Relaxed structures from a DFT study of O3 adsorbed on Rh(111) precovered with 1.9 (Cp) per nm²

They can include metastable forms and reference structures, such as a clean host or a free molecule. Learned potentials proposed many of the starting structures, and made any amorphous part.

A slab (C15H15O3Rh100), relaxed in rev-vdW-DF2 with the first 50 atoms held:
133
Lattice="13.4753 0 0 -6.7377 11.67 0 0 0 22.5" pbc="T T F"
Rh 0 1.556 6
Rh 2.695 1.556 6
Rh 5.39 1.556 6
Rh 8.085 1.556 6
Rh 10.78 1.556 6
Rh -1.347 3.89 6
Rh 1.348 3.89 6
Rh 4.043 3.89 6
Rh 6.738 3.89 6
Rh 9.433 3.89 6
Rh -2.695 6.224 6
Rh 0 6.224 6
Rh 2.695 6.224 6
Rh 5.39 6.224 6
Rh 8.085 6.224 6
Rh -4.043 8.558 6
Rh -1.347 8.558 6
Rh 1.348 8.558 6
Rh 4.043 8.558 6
Rh 6.738 8.558 6
Rh -5.39 10.892 6
Rh -2.695 10.892 6
Rh 0 10.892 6
Rh 2.695 10.892 6
Rh 5.39 10.892 6
Rh 1.348 0.778 8.2
Rh 4.043 0.778 8.2
Rh 6.738 0.778 8.2
Rh 9.433 0.778 8.2
Rh 12.128 0.778 8.2
Rh 0 3.112 8.2
Rh 2.695 3.112 8.2
Rh 5.39 3.112 8.2
Rh 8.085 3.112 8.2
Rh 10.78 3.112 8.2
Rh -1.347 5.446 8.2
Rh 1.348 5.446 8.2
Rh 4.043 5.446 8.2
Rh 6.738 5.446 8.2
Rh 9.433 5.446 8.2
Rh -2.695 7.78 8.2
Rh 0 7.78 8.2
Rh 2.695 7.78 8.2
Rh 5.39 7.78 8.2
Rh 8.085 7.78 8.2
Rh -4.043 10.114 8.2
Rh -1.347 10.114 8.2
Rh 1.348 10.114 8.2
Rh 4.043 10.114 8.2
Rh 6.738 10.114 8.2
Rh -1.353 7.002 10.314
Rh 0.008 0.013 10.415
Rh 8.091 0 10.368
Rh 1.357 2.328 10.357
Rh 4.04 2.328 10.357
Rh 6.734 2.337 10.366
Rh 9.433 2.348 10.369
Rh 12.121 2.337 10.351
Rh -0.013 4.676 10.372
Rh 2.668 4.663 10.397
Rh 5.392 4.665 10.363
Rh 8.085 4.668 10.373
Rh 10.77 4.67 10.405
Rh 1.342 7.015 10.384
Rh 4.044 7.006 10.381
Rh 6.751 6.998 10.369
Rh 9.424 6.999 10.395
Rh -5.389 9.35 10.363
Rh -2.691 9.34 10.386
Rh 0.006 9.325 10.38
Rh 2.699 9.332 10.367
Rh 5.384 9.332 10.374
Rh -4.039 11.665 10.372
Rh -1.348 11.659 10.379
Rh 4.041 11.667 10.365
Rh 8.089 1.535 12.508
Rh 10.768 1.538 12.507
Rh 5.414 1.569 12.508
Rh 4.051 3.884 12.521
Rh 2.691 6.186 12.514
Rh 5.383 6.228 12.504
Rh -2.676 6.251 12.546
Rh -4.077 8.563 12.501
Rh 6.733 8.553 12.509
Rh -0.004 10.897 12.508
Rh 5.407 10.906 12.516
Rh 2.729 1.542 12.592
Rh 0.018 1.58 12.563
Rh -1.361 3.861 12.559
Rh 1.371 3.867 12.599
Rh 6.713 3.88 12.607
Rh 0.022 6.224 12.571
Rh -1.337 8.561 12.574
Rh 2.71 10.913 12.612
Rh 9.436 3.879 12.686
Rh 8.081 6.23 12.705
Rh 1.376 8.575 12.681
Rh 4.066 8.556 12.706
Rh -5.402 10.889 12.716
Rh -2.663 10.88 12.689
O -1.319 7.005 13.84
O 0.406 2.866 14.221
O -0.821 3.564 14.445
C 2.716 0.965 14.641
C 7.182 4.164 14.648
C 2.732 10.346 14.648
C 1.556 0.047 14.718
C 3.913 0.106 14.7
C 8.527 3.558 14.702
C 9.516 4.597 14.734
C 7.394 5.626 14.712
C 8.804 5.893 14.738
C 1.95 8.104 14.727
C 3.427 8.076 14.739
C 3.896 9.434 14.711
C 1.538 9.479 14.696
C -4.705 10.362 14.739
C -3.229 10.397 14.73
H 0.592 0.369 15.111
H 4.88 0.47 15.053
H 8.697 2.539 15.054
H 10.528 4.48 15.126
H 6.632 6.309 15.09
H 9.262 6.799 15.139
H 3.987 7.231 15.141
H 1.34 7.284 15.11
H -5.266 9.517 15.141
H -2.619 9.578 15.115
H 0.568 9.832 15.051
H 4.868 9.756 15.09
H 2.689 1.924 15.169
H 6.347 3.705 15.188
H 2.75 11.29 15.204

A slab (C15H15O3Rh100), relaxed in rev-vdW-DF2 with the first 50 atoms held:
133
Lattice="13.4753 0 0 -6.7377 11.67 0 0 0 22.5" pbc="T T F"
Rh 0 1.556 6
Rh 2.695 1.556 6
Rh 5.39 1.556 6
Rh 8.085 1.556 6
Rh 10.78 1.556 6
Rh -1.347 3.89 6
Rh 1.348 3.89 6
Rh 4.043 3.89 6
Rh 6.738 3.89 6
Rh 9.433 3.89 6
Rh -2.695 6.224 6
Rh 0 6.224 6
Rh 2.695 6.224 6
Rh 5.39 6.224 6
Rh 8.085 6.224 6
Rh -4.043 8.558 6
Rh -1.347 8.558 6
Rh 1.348 8.558 6
Rh 4.043 8.558 6
Rh 6.738 8.558 6
Rh -5.39 10.892 6
Rh -2.695 10.892 6
Rh 0 10.892 6
Rh 2.695 10.892 6
Rh 5.39 10.892 6
Rh 1.348 0.778 8.2
Rh 4.043 0.778 8.2
Rh 6.738 0.778 8.2
Rh 9.433 0.778 8.2
Rh 12.128 0.778 8.2
Rh 0 3.112 8.2
Rh 2.695 3.112 8.2
Rh 5.39 3.112 8.2
Rh 8.085 3.112 8.2
Rh 10.78 3.112 8.2
Rh -1.347 5.446 8.2
Rh 1.348 5.446 8.2
Rh 4.043 5.446 8.2
Rh 6.738 5.446 8.2
Rh 9.433 5.446 8.2
Rh -2.695 7.78 8.2
Rh 0 7.78 8.2
Rh 2.695 7.78 8.2
Rh 5.39 7.78 8.2
Rh 8.085 7.78 8.2
Rh -4.043 10.114 8.2
Rh -1.347 10.114 8.2
Rh 1.348 10.114 8.2
Rh 4.043 10.114 8.2
Rh 6.738 10.114 8.2
Rh -1.355 7.003 10.312
Rh 2.696 0 10.368
Rh 8.088 0 10.367
Rh 10.776 0 10.363
Rh 1.356 2.348 10.384
Rh 4.036 2.329 10.358
Rh 6.731 2.341 10.378
Rh 9.431 2.344 10.363
Rh -1.346 2.355 10.38
Rh -2.683 4.664 10.413
Rh 0 4.684 10.363
Rh 2.678 4.666 10.391
Rh 5.399 4.657 10.376
Rh 8.09 4.669 10.373
Rh 1.344 7.017 10.378
Rh 4.047 7.003 10.378
Rh 6.752 6.992 10.367
Rh 9.428 6.998 10.395
Rh -5.388 9.348 10.366
Rh -2.693 9.344 10.39
Rh 0.004 9.327 10.38
Rh 2.697 9.333 10.366
Rh 5.379 9.319 10.369
Rh -6.732 11.662 10.363
Rh -1.352 11.661 10.38
Rh -0.033 1.508 12.486
Rh 8.082 1.53 12.51
Rh 10.763 1.542 12.522
Rh 5.401 1.567 12.511
Rh 4.037 3.882 12.52
Rh 2.691 6.197 12.506
Rh 5.381 6.226 12.502
Rh 0.007 6.254 12.543
Rh -4.075 8.562 12.503
Rh 6.73 8.55 12.506
Rh -0.016 10.898 12.51
Rh 5.398 10.887 12.5
Rh 2.703 1.561 12.576
Rh -1.326 3.83 12.642
Rh 1.326 3.885 12.641
Rh 9.438 3.883 12.585
Rh -2.679 6.239 12.561
Rh -1.349 8.576 12.579
Rh 2.703 10.915 12.613
Rh 6.724 3.874 12.704
Rh 8.09 6.234 12.705
Rh 1.371 8.578 12.681
Rh 4.061 8.552 12.703
Rh -5.41 10.886 12.698
Rh -2.688 10.89 12.704
O -1.333 7.015 13.837
O -0.696 3.764 14.501
O 0.697 3.873 14.509
C 2.667 1.055 14.631
C 8.995 4.186 14.639
C 2.722 10.334 14.647
C 1.489 0.166 14.687
C 3.847 0.173 14.706
C 7.656 3.568 14.698
C 6.657 4.602 14.742
C 8.771 5.647 14.709
C 7.358 5.903 14.745
C 1.951 8.086 14.724
C 3.428 8.066 14.735
C 3.89 9.427 14.707
C 1.532 9.459 14.696
C -4.803 10.469 14.737
C -3.325 10.473 14.745
H 0.52 0.514 15.05
H 4.816 0.52 15.068
H 2.648 2.021 15.146
H 7.498 2.549 15.056
H 9.533 6.331 15.085
H 3.994 7.225 15.138
H 1.347 7.261 15.104
H 0.561 9.807 15.055
H 4.86 9.755 15.086
H 9.842 3.735 15.168
H 5.655 4.477 15.156
H 6.904 6.809 15.15
H -5.382 9.644 15.156
H -2.739 9.648 15.153
H 2.735 11.278 15.202

A slab (C15H15O3Rh100), relaxed in rev-vdW-DF2 with the first 50 atoms held:
133
Lattice="13.4753 0 0 -6.7377 11.67 0 0 0 22.5" pbc="T T F"
Rh 0 1.556 6
Rh 2.695 1.556 6
Rh 5.39 1.556 6
Rh 8.085 1.556 6
Rh 10.78 1.556 6
Rh -1.347 3.89 6
Rh 1.348 3.89 6
Rh 4.043 3.89 6
Rh 6.738 3.89 6
Rh 9.433 3.89 6
Rh -2.695 6.224 6
Rh 0 6.224 6
Rh 2.695 6.224 6
Rh 5.39 6.224 6
Rh 8.085 6.224 6
Rh -4.043 8.558 6
Rh -1.347 8.558 6
Rh 1.348 8.558 6
Rh 4.043 8.558 6
Rh 6.738 8.558 6
Rh -5.39 10.892 6
Rh -2.695 10.892 6
Rh 0 10.892 6
Rh 2.695 10.892 6
Rh 5.39 10.892 6
Rh 1.348 0.778 8.2
Rh 4.043 0.778 8.2
Rh 6.738 0.778 8.2
Rh 9.433 0.778 8.2
Rh 12.128 0.778 8.2
Rh 0 3.112 8.2
Rh 2.695 3.112 8.2
Rh 5.39 3.112 8.2
Rh 8.085 3.112 8.2
Rh 10.78 3.112 8.2
Rh -1.347 5.446 8.2
Rh 1.348 5.446 8.2
Rh 4.043 5.446 8.2
Rh 6.738 5.446 8.2
Rh 9.433 5.446 8.2
Rh -2.695 7.78 8.2
Rh 0 7.78 8.2
Rh 2.695 7.78 8.2
Rh 5.39 7.78 8.2
Rh 8.085 7.78 8.2
Rh -4.043 10.114 8.2
Rh -1.347 10.114 8.2
Rh 1.348 10.114 8.2
Rh 4.043 10.114 8.2
Rh 6.738 10.114 8.2
Rh 1.355 2.325 10.342
Rh -1.344 6.995 10.341
Rh 0.012 9.338 10.343
Rh 0.021 -0.001 10.394
Rh 2.695 0.005 10.395
Rh 5.377 -0.001 10.366
Rh 8.089 0.017 10.366
Rh 10.79 0.012 10.367
Rh 4.027 2.334 10.382
Rh 6.737 2.323 10.373
Rh 9.437 2.33 10.373
Rh 12.121 2.333 10.42
Rh -0.001 4.655 10.36
Rh 2.698 4.666 10.368
Rh 5.395 4.679 10.374
Rh 8.091 4.659 10.359
Rh 10.772 4.65 10.367
Rh -4.023 6.993 10.393
Rh 1.341 6.983 10.393
Rh 4.04 7 10.37
Rh 6.733 6.994 10.375
Rh -2.699 9.345 10.356
Rh 2.713 9.339 10.37
Rh 5.378 9.334 10.371
Rh 8.075 9.338 10.369
Rh 5.377 1.557 12.509
Rh 4.068 3.882 12.51
Rh 6.723 3.901 12.507
Rh 8.102 6.215 12.517
Rh -4.052 8.536 12.504
Rh -1.319 8.596 12.487
Rh 1.332 8.596 12.504
Rh 6.737 8.56 12.498
Rh 0.005 10.885 12.502
Rh 2.697 10.879 12.504
Rh 5.399 10.9 12.516
Rh -0.025 1.549 12.567
Rh -1.362 3.928 12.569
Rh 9.411 3.888 12.601
Rh 1.36 3.951 12.554
Rh 2.677 6.221 12.582
Rh -2.685 6.278 12.597
Rh -0.017 6.277 12.578
Rh 10.781 1.548 12.7
Rh 8.053 1.552 12.68
Rh 5.399 6.22 12.7
Rh 4.038 8.577 12.699
Rh -5.401 10.856 12.729
Rh -2.661 10.881 12.662
Rh 2.718 1.56 12.83
O 1.161 2.499 13.831
O -1.329 6.022 14.205
O -1.295 4.608 14.442
C 9.448 3.261 14.641
C 3.137 6.494 14.633
C 10.025 0.961 14.729
C 8.555 1.06 14.719
C 10.564 2.289 14.719
C 8.213 2.457 14.691
C 4.494 5.913 14.696
C 5.462 6.976 14.737
C 3.319 7.959 14.693
C 4.725 8.259 14.734
C -4.67 10.098 14.693
C -3.193 10.081 14.657
C -2.729 11.439 14.738
C 2.847 0.672 14.773
C -5.091 11.468 14.779
H 7.26 2.862 15.037
H -2.61 9.212 14.968
H 4.989 0.058 15.121
H 10.553 0.086 15.111
H 7.913 0.267 15.109
H 11.541 2.556 15.119
H 4.677 4.902 15.063
H 2.537 8.626 15.059
H -5.25 9.249 15.057
H 0.699 0.127 15.207
H 9.521 4.215 15.174
H 2.305 6.019 15.163
H 6.466 6.878 15.153
H 5.151 9.173 15.153
H 2.868 1.566 15.404

A slab (C15H15O3Rh100), relaxed in rev-vdW-DF2 with the first 50 atoms held:
133
Lattice="13.4753 0 0 -6.7377 11.67 0 0 0 22.5" pbc="T T F"
Rh 0 1.556 6
Rh 2.695 1.556 6
Rh 5.39 1.556 6
Rh 8.085 1.556 6
Rh 10.78 1.556 6
Rh -1.347 3.89 6
Rh 1.348 3.89 6
Rh 4.043 3.89 6
Rh 6.738 3.89 6
Rh 9.433 3.89 6
Rh -2.695 6.224 6
Rh 0 6.224 6
Rh 2.695 6.224 6
Rh 5.39 6.224 6
Rh 8.085 6.224 6
Rh -4.043 8.558 6
Rh -1.347 8.558 6
Rh 1.348 8.558 6
Rh 4.043 8.558 6
Rh 6.738 8.558 6
Rh -5.39 10.892 6
Rh -2.695 10.892 6
Rh 0 10.892 6
Rh 2.695 10.892 6
Rh 5.39 10.892 6
Rh 1.348 0.778 8.2
Rh 4.043 0.778 8.2
Rh 6.738 0.778 8.2
Rh 9.433 0.778 8.2
Rh 12.128 0.778 8.2
Rh 0 3.112 8.2
Rh 2.695 3.112 8.2
Rh 5.39 3.112 8.2
Rh 8.085 3.112 8.2
Rh 10.78 3.112 8.2
Rh -1.347 5.446 8.2
Rh 1.348 5.446 8.2
Rh 4.043 5.446 8.2
Rh 6.738 5.446 8.2
Rh 9.433 5.446 8.2
Rh -2.695 7.78 8.2
Rh 0 7.78 8.2
Rh 2.695 7.78 8.2
Rh 5.39 7.78 8.2
Rh 8.085 7.78 8.2
Rh -4.043 10.114 8.2
Rh -1.347 10.114 8.2
Rh 1.348 10.114 8.2
Rh 4.043 10.114 8.2
Rh 6.738 10.114 8.2
Rh 1.345 2.33 10.315
Rh 8.084 0.014 10.37
Rh 10.788 0.018 10.371
Rh -1.351 2.344 10.439
Rh 4.037 2.337 10.361
Rh 6.746 2.322 10.369
Rh 9.438 2.33 10.376
Rh 10.79 4.649 10.389
Rh 0.009 4.66 10.357
Rh 2.696 4.674 10.366
Rh 5.399 4.68 10.367
Rh 8.099 4.662 10.358
Rh -4.042 7.003 10.35
Rh -1.327 6.993 10.376
Rh 1.344 6.99 10.391
Rh 4.04 7.004 10.366
Rh 6.722 6.998 10.374
Rh -2.703 9.338 10.365
Rh 0.007 9.336 10.354
Rh 2.709 9.339 10.375
Rh 5.375 9.336 10.375
Rh 8.08 9.339 10.37
Rh -6.725 11.668 10.394
Rh -4.046 11.663 10.394
Rh -1.364 11.662 10.373
Rh 5.375 1.553 12.512
Rh 1.382 3.899 12.549
Rh 4.082 3.885 12.495
Rh 6.726 3.901 12.502
Rh 8.086 6.217 12.504
Rh -2.749 6.257 12.493
Rh -1.332 8.563 12.51
Rh 1.32 8.595 12.511
Rh 6.726 8.556 12.498
Rh -0.012 10.892 12.511
Rh 2.688 10.88 12.507
Rh 5.392 10.907 12.517
Rh -0.015 1.543 12.592
Rh 2.712 1.59 12.57
Rh 9.421 3.897 12.615
Rh -1.354 3.969 12.623
Rh -0.019 6.232 12.62
Rh 2.686 6.216 12.561
Rh -4.048 8.539 12.571
Rh 8.051 1.556 12.685
Rh 10.781 1.553 12.702
Rh 5.395 6.223 12.705
Rh 4.028 8.576 12.699
Rh -5.408 10.86 12.717
Rh -2.683 10.9 12.706
O 1.32 2.37 13.818
O -1.066 4.549 14.492
O -0.325 5.728 14.496
C 3.099 6.46 14.621
C -3.997 9.017 14.629
C 10.044 0.974 14.733
C 8.573 1.06 14.723
C 10.573 2.307 14.726
C 8.218 2.454 14.694
C 9.448 3.269 14.651
C 4.461 5.897 14.694
C 5.416 6.971 14.745
C 3.261 7.925 14.685
C 4.661 8.245 14.741
C -5.194 9.875 14.71
C -2.837 9.929 14.696
C -4.788 11.247 14.761
C -3.311 11.283 14.753
H 7.263 2.849 15.045
H 2.465 8.582 15.042
H -1.858 9.602 15.049
H 10.58 0.103 15.114
H 7.936 0.264 15.111
H 11.548 2.579 15.126
H 4.654 4.886 15.059
H 2.257 5.969 15.12
H -3.965 8.051 15.144
H 7.321 9.508 15.071
H 1.351 0.397 15.158
H 3.989 0.451 15.165
H 9.508 4.217 15.196
H 6.417 6.884 15.171
H 5.06 9.162 15.178

A slab (C15H15O3Rh100), relaxed in rev-vdW-DF2 with the first 50 atoms held:
133
Lattice="13.4753 0 0 -6.7377 11.67 0 0 0 25" pbc="T T F"
Rh 0 1.556 6
Rh 2.695 1.556 6
Rh 5.39 1.556 6
Rh 8.085 1.556 6
Rh 10.78 1.556 6
Rh -1.347 3.89 6
Rh 1.348 3.89 6
Rh 4.043 3.89 6
Rh 6.738 3.89 6
Rh 9.433 3.89 6
Rh -2.695 6.224 6
Rh 0 6.224 6
Rh 2.695 6.224 6
Rh 5.39 6.224 6
Rh 8.085 6.224 6
Rh -4.043 8.558 6
Rh -1.347 8.558 6
Rh 1.348 8.558 6
Rh 4.043 8.558 6
Rh 6.738 8.558 6
Rh -5.39 10.892 6
Rh -2.695 10.892 6
Rh 0 10.892 6
Rh 2.695 10.892 6
Rh 5.39 10.892 6
Rh 1.348 0.778 8.2
Rh 4.043 0.778 8.2
Rh 6.738 0.778 8.2
Rh 9.433 0.778 8.2
Rh 12.128 0.778 8.2
Rh 0 3.112 8.2
Rh 2.695 3.112 8.2
Rh 5.39 3.112 8.2
Rh 8.085 3.112 8.2
Rh 10.78 3.112 8.2
Rh -1.347 5.446 8.2
Rh 1.348 5.446 8.2
Rh 4.043 5.446 8.2
Rh 6.738 5.446 8.2
Rh 9.433 5.446 8.2
Rh -2.695 7.78 8.2
Rh 0 7.78 8.2
Rh 2.695 7.78 8.2
Rh 5.39 7.78 8.2
Rh 8.085 7.78 8.2
Rh -4.043 10.114 8.2
Rh -1.347 10.114 8.2
Rh 1.348 10.114 8.2
Rh 4.043 10.114 8.2
Rh 6.738 10.114 8.2
Rh 2.696 -0.001 10.357
Rh 5.402 -0.001 10.364
Rh 8.088 0.001 10.374
Rh 13.47 0.005 10.356
Rh 1.345 2.345 10.363
Rh 4.05 2.337 10.362
Rh 6.752 2.339 10.38
Rh 9.421 2.33 10.375
Rh 12.116 2.344 10.381
Rh -2.685 4.659 10.374
Rh -0.002 4.67 10.373
Rh 2.689 4.668 10.366
Rh 5.387 4.68 10.381
Rh 8.087 4.674 10.367
Rh -1.332 6.995 10.377
Rh 1.339 7.005 10.383
Rh 4.048 6.992 10.377
Rh 6.735 7.001 10.374
Rh 9.432 6.994 10.372
Rh -2.696 9.328 10.358
Rh 0.004 9.344 10.363
Rh 2.702 9.344 10.385
Rh 5.398 9.326 10.369
Rh 8.07 9.326 10.376
Rh 4.031 11.662 10.378
Rh -0.001 1.526 12.513
Rh 2.697 1.549 12.524
Rh 5.359 1.567 12.513
Rh 10.791 1.562 12.511
Rh 4.03 3.879 12.534
Rh 6.732 3.879 12.517
Rh 9.426 3.898 12.517
Rh -2.711 6.239 12.509
Rh 2.708 6.23 12.512
Rh 1.344 8.547 12.514
Rh -4.017 8.584 12.511
Rh -1.354 8.574 12.522
Rh 4.033 8.571 12.509
Rh -5.389 10.91 12.525
Rh -2.702 10.894 12.523
Rh 5.406 10.897 12.514
Rh 1.36 3.878 12.593
Rh 8.102 6.222 12.598
Rh -0.023 10.889 12.604
Rh 8.073 1.577 12.7
Rh -1.355 3.877 12.701
Rh 0.004 6.24 12.704
Rh 5.38 6.211 12.698
Rh 6.748 8.573 12.702
Rh 2.697 10.887 12.705
C 0.901 4.153 14.642
C 7.631 6.502 14.64
C 0.452 11.187 14.646
C 7.368 0.982 14.709
C 8.774 1.278 14.738
C -0.455 3.57 14.699
C -1.424 4.631 14.739
C 0.715 5.617 14.703
C -0.691 5.914 14.741
C 6.285 5.898 14.703
C 5.305 6.948 14.74
C 7.43 7.966 14.703
C 6.02 8.242 14.74
C 1.81 10.604 14.706
C 2.776 11.668 14.737
H 6.599 1.655 15.097
H -0.638 2.558 15.065
H 6.097 4.894 15.093
H 1.492 6.282 15.082
H 8.195 8.647 15.079
H 5.583 9.153 15.149
H 1.996 9.597 15.083
H 3.782 11.578 15.149
H 9.196 2.196 15.151
H 1.736 3.692 15.182
H -2.428 4.536 15.156
H 8.46 6.04 15.188
H -1.12 6.829 15.153
H 4.309 6.824 15.166
H -0.375 10.716 15.189
O 3.915 4.236 16.395
O 5.87 3.28 16.894
O 4.63 3.533 17.246

A slab (C15H15O3Rh100), relaxed in rev-vdW-DF2 with the first 50 atoms held:
133
Lattice="13.4753 0 0 -6.7377 11.67 0 0 0 25" pbc="T T F"
Rh 0 1.556 6
Rh 2.695 1.556 6
Rh 5.39 1.556 6
Rh 8.085 1.556 6
Rh 10.78 1.556 6
Rh -1.347 3.89 6
Rh 1.348 3.89 6
Rh 4.043 3.89 6
Rh 6.738 3.89 6
Rh 9.433 3.89 6
Rh -2.695 6.224 6
Rh 0 6.224 6
Rh 2.695 6.224 6
Rh 5.39 6.224 6
Rh 8.085 6.224 6
Rh -4.043 8.558 6
Rh -1.347 8.558 6
Rh 1.348 8.558 6
Rh 4.043 8.558 6
Rh 6.738 8.558 6
Rh -5.39 10.892 6
Rh -2.695 10.892 6
Rh 0 10.892 6
Rh 2.695 10.892 6
Rh 5.39 10.892 6
Rh 1.348 0.778 8.2
Rh 4.043 0.778 8.2
Rh 6.738 0.778 8.2
Rh 9.433 0.778 8.2
Rh 12.128 0.778 8.2
Rh 0 3.112 8.2
Rh 2.695 3.112 8.2
Rh 5.39 3.112 8.2
Rh 8.085 3.112 8.2
Rh 10.78 3.112 8.2
Rh -1.347 5.446 8.2
Rh 1.348 5.446 8.2
Rh 4.043 5.446 8.2
Rh 6.738 5.446 8.2
Rh 9.433 5.446 8.2
Rh -2.695 7.78 8.2
Rh 0 7.78 8.2
Rh 2.695 7.78 8.2
Rh 5.39 7.78 8.2
Rh 8.085 7.78 8.2
Rh -4.043 10.114 8.2
Rh -1.347 10.114 8.2
Rh 1.348 10.114 8.2
Rh 4.043 10.114 8.2
Rh 6.738 10.114 8.2
Rh -2.7 9.334 10.345
Rh 0.002 0.001 10.376
Rh 5.389 0.011 10.356
Rh 8.093 0.011 10.359
Rh 10.798 0.005 10.38
Rh -1.341 2.34 10.395
Rh 1.337 2.329 10.365
Rh 4.033 2.344 10.381
Rh 6.739 2.35 10.365
Rh 9.442 2.345 10.372
Rh -2.695 4.666 10.379
Rh -0.012 4.656 10.377
Rh 2.701 4.655 10.375
Rh 5.389 4.669 10.376
Rh 8.085 4.662 10.382
Rh -1.363 6.99 10.372
Rh 1.347 6.989 10.366
Rh 4.06 6.996 10.372
Rh 6.729 7 10.387
Rh 9.435 6.99 10.374
Rh -5.395 9.343 10.373
Rh -0.002 9.333 10.351
Rh 2.702 9.335 10.352
Rh 5.393 9.352 10.371
Rh -4.056 11.667 10.374
Rh 5.393 1.52 12.513
Rh 8.077 1.546 12.524
Rh 10.751 1.538 12.506
Rh 2.709 1.556 12.512
Rh 1.346 3.883 12.518
Rh 0.025 6.247 12.509
Rh 2.669 6.242 12.512
Rh 8.084 6.259 12.504
Rh 6.732 8.547 12.509
Rh -4.018 8.574 12.51
Rh -1.339 8.583 12.516
Rh 1.343 8.566 12.522
Rh 4.019 8.567 12.515
Rh -2.677 10.881 12.517
Rh 0.004 10.889 12.526
Rh 2.675 10.879 12.524
Rh 0.013 1.558 12.608
Rh 6.733 3.876 12.601
Rh 9.423 3.884 12.609
Rh -1.338 3.893 12.697
Rh 4.022 3.873 12.692
Rh 5.384 6.237 12.705
Rh -2.697 6.257 12.691
Rh -5.366 10.881 12.689
Rh 5.373 10.882 12.704
C 6.219 4.155 14.64
C 9.923 4.225 14.644
C 1.211 0.084 14.7
C 12.328 0.079 14.709
C 0.032 0.972 14.651
C 4.861 3.576 14.7
C 11.281 3.649 14.705
C 3.892 4.635 14.739
C -1.225 4.708 14.732
C 6.034 5.623 14.705
C 10.106 5.691 14.696
C 4.627 5.916 14.736
C -1.962 5.988 14.725
C -5.964 10.386 14.724
C 6.034 10.382 14.729
H 2.175 0.427 15.079
H 11.36 0.399 15.1
H 4.675 2.569 15.076
H 11.461 2.654 15.107
H 6.802 6.292 15.097
H 9.338 6.367 15.074
H 4.192 6.828 15.148
H -1.533 6.91 15.119
H -5.374 9.559 15.122
H 5.452 9.555 15.138
H 0.06 1.901 15.231
H 7.024 3.678 15.207
H 9.12 3.751 15.218
H 2.894 4.532 15.167
H -0.222 4.612 15.155
O 1.158 3.399 16.734
O 1.528 3.662 17.978
O 2.411 4.599 18.132

A slab (C15H15O3Rh100), relaxed in rev-vdW-DF2 with the first 50 atoms held:
133
Lattice="13.4753 0 0 -6.7377 11.67 0 0 0 25" pbc="T T F"
Rh 0 1.556 6
Rh 2.695 1.556 6
Rh 5.39 1.556 6
Rh 8.085 1.556 6
Rh 10.78 1.556 6
Rh -1.347 3.89 6
Rh 1.348 3.89 6
Rh 4.043 3.89 6
Rh 6.738 3.89 6
Rh 9.433 3.89 6
Rh -2.695 6.224 6
Rh 0 6.224 6
Rh 2.695 6.224 6
Rh 5.39 6.224 6
Rh 8.085 6.224 6
Rh -4.043 8.558 6
Rh -1.347 8.558 6
Rh 1.348 8.558 6
Rh 4.043 8.558 6
Rh 6.738 8.558 6
Rh -5.39 10.892 6
Rh -2.695 10.892 6
Rh 0 10.892 6
Rh 2.695 10.892 6
Rh 5.39 10.892 6
Rh 1.348 0.778 8.2
Rh 4.043 0.778 8.2
Rh 6.738 0.778 8.2
Rh 9.433 0.778 8.2
Rh 12.128 0.778 8.2
Rh 0 3.112 8.2
Rh 2.695 3.112 8.2
Rh 5.39 3.112 8.2
Rh 8.085 3.112 8.2
Rh 10.78 3.112 8.2
Rh -1.347 5.446 8.2
Rh 1.348 5.446 8.2
Rh 4.043 5.446 8.2
Rh 6.738 5.446 8.2
Rh 9.433 5.446 8.2
Rh -2.695 7.78 8.2
Rh 0 7.78 8.2
Rh 2.695 7.78 8.2
Rh 5.39 7.78 8.2
Rh 8.085 7.78 8.2
Rh -4.043 10.114 8.2
Rh -1.347 10.114 8.2
Rh 1.348 10.114 8.2
Rh 4.043 10.114 8.2
Rh 6.738 10.114 8.2
Rh -1.356 7.003 10.312
Rh 2.696 0 10.368
Rh 8.089 0.001 10.369
Rh 10.777 -0.001 10.362
Rh 1.357 2.349 10.384
Rh 4.037 2.329 10.359
Rh 6.734 2.337 10.368
Rh 9.434 2.348 10.373
Rh -1.347 2.355 10.378
Rh -2.689 4.663 10.421
Rh -0.002 4.684 10.362
Rh 2.675 4.667 10.392
Rh 5.393 4.663 10.364
Rh 8.091 4.666 10.376
Rh 1.344 7.016 10.377
Rh 4.046 7.003 10.376
Rh 6.754 6.994 10.368
Rh 9.427 6.994 10.394
Rh -5.388 9.347 10.365
Rh -2.693 9.344 10.391
Rh 0.004 9.327 10.382
Rh 2.698 9.333 10.367
Rh 5.378 9.319 10.369
Rh -6.731 11.661 10.362
Rh -1.351 11.661 10.38
Rh -0.029 1.508 12.485
Rh 8.088 1.533 12.511
Rh 10.772 1.538 12.52
Rh 5.408 1.571 12.511
Rh 4.046 3.888 12.52
Rh 2.693 6.198 12.506
Rh 5.382 6.227 12.503
Rh 0.009 6.255 12.542
Rh 6.731 8.549 12.508
Rh -4.077 8.561 12.502
Rh -0.014 10.901 12.51
Rh 5.401 10.886 12.501
Rh 2.704 1.562 12.574
Rh -1.314 3.829 12.623
Rh 1.331 3.884 12.641
Rh 6.712 3.879 12.61
Rh -2.675 6.248 12.552
Rh -1.347 8.573 12.581
Rh 2.706 10.912 12.614
Rh 9.44 3.876 12.692
Rh 8.082 6.23 12.704
Rh 1.372 8.579 12.68
Rh 4.063 8.552 12.704
Rh -5.408 10.886 12.698
Rh -2.685 10.89 12.702
O -1.327 7.014 13.84
O -0.697 3.78 14.492
O 0.698 3.878 14.507
C 2.662 1.062 14.629
C 7.188 4.158 14.649
C 2.726 10.33 14.648
C 1.49 0.165 14.686
C 3.848 0.188 14.703
C 8.538 3.563 14.708
C 9.518 4.611 14.738
C 7.387 5.621 14.711
C 8.796 5.901 14.739
C 1.951 8.083 14.724
C 3.428 8.062 14.736
C 3.893 9.421 14.71
C 1.534 9.457 14.696
C -4.791 10.471 14.737
C -3.313 10.486 14.743
H 0.52 0.506 15.052
H 4.816 0.544 15.06
H 2.637 2.029 15.141
H 8.716 2.547 15.064
H 10.532 4.508 15.129
H 6.619 6.3 15.085
H 9.244 6.811 15.141
H 3.991 7.217 15.136
H 1.346 7.258 15.102
H 4.863 9.746 15.089
H 0.564 9.806 15.055
H 6.356 3.694 15.191
H -5.366 9.642 15.155
H -2.72 9.667 15.155
H 2.74 11.272 15.207
